compound; system; functional; remark; piezoelectric tensor element e33 [C/m²]; piezoelectric tensor element e31 [C/m²]; piezoelectric tensor element e15 [C/m²]; substrate-clamped piezoelectric coefficient (e31,f) [C/m²]
wurtzite Al₀.₆₇Sc₀.₃₃N with 8.33% Mg and 8.33% Si on the cation sublattice; stress-free, Al₂₄Sc₁₆Si₄Mg₄N₄₈ SQS supercell, one configuration, monodomain; HSE; not checked against measurements; 2.59; -0.70; -0.24; -2.45